| crystal | space group | case | functional | result |
|---|---|---|---|---|
| Al₂Ba₅Ge₇ | C2/m | - | r²SCAN | atomic volume 29.1 Å³/atom |
| RuSbTe | Pmn2₁ | antimony-121 Mössbauer spectra | r²SCAN | Sb Mössbauer shift δ (w.r.t. InSb) -0.36 mm/s; e²qQ for Sb 12.92 mm/s; EFG V_zz (Sb) -29.5 ×10²¹ V/m²; antimony electric field gradient (EFG) asymmetry parameter 0.72 |
| Sc2Pd3Al9 | C2/c | - | r²SCAN | orbital-resolved DOS at E_F for Sc 3d (eV⁻¹ per Sc atom) 1.01; orbital-resolved DOS at E_F for Pd 4d (eV⁻¹ per Pd atom) 0.16; orbital-resolved DOS at E_F for Al 3p (eV⁻¹ per Al atom) 0.16 |
| CsI₂ | I4/mmm | - | r2SCAN+rVV10 | mean atoms-in-molecules (AIM) charge on Cs 0.82 e; mean atoms-in-molecules (AIM) charge on I -0.41 e |
| InPdHfMg | F4̄3m | - | r²SCAN | Hf–Pd nearest-neighbor distance 2.91 angstrom; Mg–In nearest-neighbor distance 2.91 angstrom; Mg–Pd nearest-neighbor distance 2.91 angstrom |
| BaZrAs₂O₈ | P3̄ | - | r²SCAN | m* of holes parallel to the (001) plane 4.3 m0; hole effective mass along [001] 7.1 m0 |
| Sc₃SeBr₄Cl₃ | P3m1 | - | r2SCAN+rVV10 | average QTAIM atomic volume of Sc 10.2 Å³; average QTAIM atomic volume of Se 34.5 Å³; average QTAIM atomic volume of Br 35.3 Å³; average QTAIM atomic volume of Cl 31.5 Å³ |
| USrK₂Se₄ | P2/m | - | HSE | computed electronic band gap 2.30 eV |
| InSr₅Si₂ | I4/mcm | - | r²SCAN | E_f -0.50 eV atom⁻¹ |
| Zr3Pd2PtZn3 | P-62m | - | r²SCAN | Pd quadrupolar coupling magnitude 208 MHz; highest ν_NQR(Pd) 62.4 MHz; EFG V_zz (Zn) 0.98 ×10²¹ V/m²; zinc electric field gradient (EFG) asymmetry parameter 0.04; Zn quadrupolar coupling magnitude 2.88 MHz; highest ν_NQR(Zn) 0.864 MHz |
| NiCo₃ | P4/mmm | - | r²SCAN | ε_2 at 0.5 eV excluding the intraband (Drude) term 74; ε_2 at 0.75 eV excluding the intraband (Drude) term 58; ε_2 at 1 eV excluding the intraband (Drude) term 31; ε_2 at 1.25 eV excluding the intraband (Drude) term 22; ε_2 at 1.5 eV excluding the intraband (Drude) term 23; ε_2 at 2 eV excluding the intraband (Drude) term 18 |
| AuNb₂Zr₂ | I4/mmm | - | r²SCAN | resistivity–mean free path product along the worst axis 17.9 ×10⁻¹⁶ Ω m² |
| V2Pd | P4/nmm | - | r²SCAN | E_f -0.20 eV atom⁻¹ |
| La3YN4 | Pm-3m | - | r²SCAN | average QTAIM atomic volume of La 19.3 Å³; average QTAIM atomic volume of Y 14.9 Å³; average QTAIM atomic volume of N 17.3 Å³ |
| TaCuBa₂O₆ | Fm3̄m | - | r²SCAN | 5p-projected electron count per Ba site in the occupied bands 5.9; normalized first moment of the occupied Ba 5p projected density of states about the VBM -10.00 eV; 3d-projected electron count per Cu site in the occupied bands 8.9; normalized first moment of the occupied Cu 3d projected density of states about the VBM -3.44 eV; 5d-projected electron count per Ta site in the occupied bands 2.5; normalized first moment of the occupied Ta 5d projected density of states about the VBM -3.33 eV |
| CdC₁₂N₂H₁₀Br₂ | P1̄ | - | r2SCAN+rVV10 shifted to the HSE06 gap | index of refraction at 589 nm along a principal axis tilted 29° from a 1.70; RI at 589 nm (44° from the c axis) 2.00; refractive index n at 31° from [010] (λ = 589 nm) 2.44 |